Computed values

V₄IrAu (P4/mmm, #123) by PET-OMat-S (machine-learned potential) → lowest zone-center optical phonon frequency (negative if imaginary) 64.31 cm^-1